Simulation summary

1. Y6AuSe5 [C2/m], (010) surface, 6.1 Å film: PET-MAD-S 1.6 (machine-learned potential) surface energy per unit area 0.86 J m⁻²
2. monoclinic Cu2SSe3SiZn (010) [Cm], 3.8 Å thick film: DFT-r2SCAN surface energy per unit area 0.47 J m⁻²
3. monoclinic Ba2CuO8P2 (001) [C2/m], 19.8 Å thick film: vdW-DF-cx (remark: not the ground state; doubtful: it includes the strain energy of another functional's geometry) surface energy per unit area 0.52 J m⁻²
4. rhombohedral intermetallic CaPd3Au2 (0001) [R-3m], 7.0 Å thick film: AM05 (remark: doubtful: it includes the strain energy of another functional's geometry) surface energy per unit area 1.23 J m⁻²
5. monoclinic CMn2ScSi2Y (010) [Cm], 5.5 Å thick film: DFT-r2SCAN surface energy per unit area 1.97 J m⁻²
6. rhombohedral lanthanum gold oxide (LaAuO) [R-3m], (11-20) slab, 6.1 Å thick film: MACE-MPA-0 (machine-learned potential) surface energy per unit area 0.67 J m⁻²
7. rhombohedral iridium fluoride (IrF3) [R-3c], (11-20) slab, 12.4 Å thick film: rMS-RPBEl (remark: doubtful: it includes the strain energy of another functional's geometry) surface energy per unit area 1.02 J m⁻²
8. tetragonal intermetallic VSn (001) [I4/mmm], 7.4 Å thick film: DFT-r2SCAN surface energy per unit area 0.68 J m⁻²
9. C14 Laves phase Cd2Yb (10-10), 15.4 Å thick film: DFT-HSE06 (remark: doubtful: it includes the strain energy of another functional's geometry) surface energy per unit area 0.67 J m⁻²
10. tetragonal intermetallic Ti4CuZn (110) [P4/mmm], 4.1 Å thick film: DFT-HSE06 (remark: doubtful: it includes the strain energy of another functional's geometry) surface energy per unit area 2.02 J m⁻²
11. tetragonal intermetallic FeCo5Ga4 (110) [P4/mmm], 6.0 Å thick film: DFT-r2SCAN (remark: doubtful) surface energy per unit area 1.79 J m⁻²
12. monoclinic bismuth manganese selenide (BiMnSe3) [P21/m], (010) slab, 12.7 Å thick film: DFT-HSE06 (remark: doubtful: it includes the strain energy of another functional's geometry) surface energy per unit area 0.26 J m⁻²
13. tetragonal intermetallic WCr2 (001) [I4/mmm], 4.4 Å thick film: DFT-PBEsol surface energy per unit area 3.72 J m⁻²
14. tetragonal intermetallic FeCo4 (110) [I4/m], 13.2 Å thick film: DFT-r2SCAN surface energy per unit area 2.85 J m⁻²
15. fluorite-type PtSn2 (311), 5.8 Å thick film: DFT-r2SCAN surface energy per unit area 0.80 J m⁻²
16. trigonal barium titanium selenide (BaTiSe3) [P3m1], (11-20) slab, 6.8 Å thick film: DFT-PBEsol surface energy per unit area -0.02 J m⁻²
17. Ta5Nb2Ni6 [R-3m], (10-11) surface, 12.5 Å film: mBEEF (remark: doubtful: it includes the strain energy of another functional's geometry) surface energy per unit area 2.73 J m⁻²
18. hexagonal thallium bromide (TlBr) [P63/mmc], (11-20) slab, 11.2 Å thick film: PET-OMAD-S (machine-learned potential) surface energy per unit area 0.15 J m⁻²
19. Ba4CaAg [P4/mmm], (110) surface, 5.8 Å film: DFT-r2SCAN surface energy per unit area 0.34 J m⁻²
20. triclinic intermetallic Ta2Mo9 (001) [P-1], 13.6 Å thick film: EAM (force field) surface energy per unit area 2.72 J m⁻²
21. Fe5Ni7 [C2/m], (100) surface, 10.5 Å film: WC (remark: doubtful: it includes the strain energy of another functional's geometry) surface energy per unit area 2.91 J m⁻²
22. Nb2Co3Sn [P63/mmc], (10-10) surface, 12.9 Å film: DFT-r2SCAN surface energy per unit area 2.65 J m⁻²
23. monoclinic potassium zirconium fluoride (K2ZrF6) [C2/c], (010) slab, 11.4 Å thick film: TM (remark: doubtful: it includes the strain energy of another functional's geometry) surface energy per unit area 0.37 J m⁻²
24. tetragonal silver copper aluminum selenide (AgCuAl2Se4) [I-42m], (100) slab, 14.0 Å thick film: MS0 (remark: doubtful: it includes the strain energy of another functional's geometry) surface energy per unit area 0.94 J m⁻²